Calculated properties

At the rev-vdW-DF2 level, CCHCH(O)CHCCC(a) → CCHCH(O)CHCC(a) + C(a) on the ruthenium (10-11) surface (remark: this method missed its lab check) shows an E_a from the adsorbed reactant of 1.38 eV. At the rev-vdW-DF2 level, the reaction Mo((CH3)3CN)2Cl2* → Mo((CH3)3CN)2Cl* + Cl* on Mo(110) (remark: this method missed its lab check; it probably has a faster way to split; an earlier saddle may be higher) shows an E_a from the adsorbed reactant of 0.11 eV and an apparent activation energy relative to the gas-phase reactant of -5.42 eV. According to rev-vdW-DF2, H2* dissociation to 2 H* on acac/Rh(111) at 1.3 acac/nm² (1.57 nm² cell, acac: acetylacetonate) (remark: this method missed its lab check on clean surfaces' barriers; it may split as it lands) has an E_a from the adsorbed reactant of 0.02 eV.